Calculated properties

When the RhCoZnSn (1 1 0) surface in F$\bar{4}$3m, cubic (film 8.6 angstroms in thickness) is calculated with r2SCAN meta-GGA (remark: doubtful: it includes the strain energy of another functional's geometry), the surface energy per unit area is 1.24 J m⁻².
When the Na$_{2}$Fe$_{2}$OSe$_{2}$ (1 0 0) surface in I4/mmm, tetragonal (film 6.0 angstroms in thickness) is calculated with HSE12s (remark: doubtful: it includes the strain energy of another functional's geometry), the surface energy per unit area is 0.92 J m⁻².
When the NiCuZnAl (1 1 0) surface in P4mm, tetragonal (film 8.2 angstroms in thickness) is calculated with r2SCAN+rVV10, the surface energy per unit area is 1.76 J m⁻².
We ran r2SCAN+SOC on the PdAg$_{5}$ (1 0 0) surface in Cmmm, orthorhombic (film 4.0 angstroms in thickness) (remark: doubtful: it includes the strain energy of another functional's geometry) and found that its surface energy per unit area is 1.15 J m⁻².
We ran HSE06 hybrid DFT on the gadolinium chromate(V) zircon (1 1 0) surface (film 5.1 angstroms in thickness) (remark: doubtful: it includes the strain energy of another functional's geometry) and found that its surface energy per unit area is 0.61 J m⁻².
When the (110) surface of Nb2RuTe4 in C2/m (10.6 Å film) is calculated with r2SCAN meta-GGA, the surface energy per unit area is 0.67 J m⁻².
When the La$_{4}$Sc (1 1 0) surface in I4/mmm, tetragonal (film 5.1 angstroms in thickness) is calculated with r2SCAN meta-GGA, the surface energy per unit area is 0.78 J m⁻².
When the SnHgS$_{2}$ (0 0 1) surface in P$\bar{1}$, triclinic (film 9.2 angstroms in thickness) is calculated with HSE06 hybrid DFT (remark: doubtful: it includes the strain energy of another functional's geometry), the surface energy per unit area is 0.27 J m⁻².
We ran GGA-PBEsol on the Au$_{8}$AgIn$_{2}$ (0 0 1) surface in Immm, orthorhombic (film 17.7 angstroms in thickness) and found that its surface energy per unit area is 1.03 J m⁻².
When the VPt$_{4}$ (1 0 1) surface in I4/m, tetragonal (film 9.8 angstroms in thickness) is calculated with MEAM (force field), the surface energy per unit area is 2.79 J m⁻².
We ran DFT-LDA on the (10-10) surface of YSc2Pd4In in R-3m (5.4 Å film) (remark: doubtful: it includes the strain energy of another functional's geometry) and found that its surface energy per unit area is 1.55 J m⁻².
We ran HSE06 hybrid DFT on the Pt$_{2}$NiCu$_{9}$ (0001) surface in P$\bar{3}$m1, trigonal (film 12.5 angstroms in thickness) (remark: doubtful: it includes the strain energy of another functional's geometry) and found that its surface energy per unit area is 1.32 J m⁻².
We ran HSE06 hybrid DFT on the (100) surface of FrNaH2 in P4/nmm (13.5 Å film) and found that its surface energy per unit area is 0.21 J m⁻².
We ran vdW-DF-C09 on the ilmenite zinc metastannate (10$\bar{1}$1) surface (film 13.1 angstroms in thickness) (remark: doubtful: it includes the strain energy of another functional's geometry) and found that its surface energy per unit area is 2.08 J m⁻².
We ran WC on the Sn$_{3}$Ge$_{4}$C (11$\bar{2}$0) surface in P3m1, trigonal (film 8.1 angstroms in thickness) (remark: doubtful: it includes the strain energy of another functional's geometry) and found that its surface energy per unit area is 0.65 J m⁻².
We ran MACE-MPA-0 (machine-learned potential) on the (010) surface of YHOS in P21/m (7.7 Å film) and found that its surface energy per unit area is 0.67 J m⁻².
When the VRh$_{4}$Pt$_{4}$ (1 1 0) surface in I4/mmm, tetragonal (film 5.8 angstroms in thickness) is calculated with HSE06 hybrid DFT (remark: doubtful: it includes the strain energy of another functional's geometry), the surface energy per unit area is 2.12 J m⁻².
When the NaBeSb (11$\bar{2}$0) surface in P6$_{3}$/mmc, hexagonal (film 8.3 angstroms in thickness) is calculated with GGA-PBEsol, the surface energy per unit area is 0.78 J m⁻².
We ran HSE06 hybrid DFT on the LaNi$_{2}$Al$_{5}$ (0 1 0) surface in Immm, orthorhombic (film 10.5 angstroms in thickness) (remark: doubtful: it includes the strain energy of another functional's geometry) and found that its surface energy per unit area is 1.69 J m⁻².
When the Co$_{4}$NiAl$_{3}$ (11$\bar{2}$0) surface in R3m, rhombohedral (film 6.5 angstroms in thickness) is calculated with PET-OMat-S (machine-learned potential), the surface energy per unit area is 1.69 J m⁻².
We ran rVV10 on the RhNi$_{3}$ (1 1 1) surface in Pm$\bar{3}$m, cubic (film 4.1 angstroms in thickness) and found that its surface energy per unit area is 2.02 J m⁻².
When the NiCuTe (0 0 1) surface in P4/nmm, tetragonal (film 11.5 angstroms in thickness) is calculated with HSE03 (remark: doubtful: it includes the strain energy of another functional's geometry), the surface energy per unit area is 0.43 J m⁻².
We ran GGA-PBEsol on the SrLaPd$_{2}$As$_{2}$ (11$\bar{2}$0) surface in P$\bar{3}$m1, trigonal (film 8.6 angstroms in thickness) and found that its surface energy per unit area is 1.22 J m⁻².
When the ScPdSi (0 0 1) surface in Pnma, orthorhombic (film 11.2 angstroms in thickness) is calculated with r2SCAN meta-GGA, the surface energy per unit area is 1.88 J m⁻².